formula & symmetry & case & method & remark & surface energy [J/m2] \\
\hline
(110) CeSi$_{2}$ surface & #141 & 10.0 Å thick film & PBEsol & - & 1.17 \\
(010) Cs$_{2}$AgNbS$_{4}$ surface & #70 & 14.1 Å thick film & r²SCAN+D3(BJ)+SOC & doubtful: it includes the strain energy of another functional's geometry & 0.28 \\
Rh3Pt & P63/mmc & (0001) surface, 4.4 Å film & r²SCAN+SOC & - & 1.92 \\
(110) LaY$_{2}$In$_{3}$ surface & #123 & 5.3 Å thick film & r2SCAN & - & 0.91 \\
(110) Sc$_{2}$HfGa surface & #123 & 4.5 Å thick film & r2SCAN & - & 1.31 \\
(010) In$_{2}$Te surface & #63 & 12.9 Å thick film & PET-MAD-S 1.6 (machine-learned potential) & - & 0.37 \\
(100) In$_{2}$Ga$_{3}$As$_{3}$Sb$_{2}$ surface & #44 & 8.5 Å thick film & PET-OMat-S+D3(BJ) (machine-learned potential) & - & 0.61 \\
(010) Zn$_{3}$SeTe$_{2}$ surface & #9 & 12.6 Å thick film & LDA & doubtful: it includes the strain energy of another functional's geometry & 0.45 \\
(001) BaRhIn$_{2}$ surface & #63 & 16.0 Å thick film & PBEsol & - & 0.92 \\
(100) K$_{2}$NaNbO$_{4}$ surface & #82 & 11.4 Å thick film & HSE12s & doubtful: it includes the strain energy of another functional's geometry & 0.40 \\
(010) Ba$_{2}$Se$_{3}$ surface & #2 & 9.8 Å thick film & PET-OMat-S+D3(BJ) (machine-learned potential) & - & 0.55 \\
SrAsH & P21/m & (110) surface, 15.8 Å film & BEEF-vdW & doubtful: it includes the strain energy of another functional's geometry & 0.36 \\
(001) Ba$_{8}$AuIn$_{2}$ surface & #12 & 15.1 Å thick film & PBEsol & - & 0.53 \\
(10$\bar{1}$0) UPdSn surface & #194 & 8.5 Å thick film & PBEsol & - & 1.38 \\
(100) FeCoHfSi$_{2}$ surface & #119 & 5.6 Å thick film & PET-OMat-S (machine-learned potential) & - & 2.50 \\
(10$\bar{1}$1) Ag$_{2}$Cr$_{2}$TiSe$_{6}$ surface & #162 & 8.3 Å thick film & HSE06 & doubtful: it includes the strain energy of another functional's geometry & 0.54 \\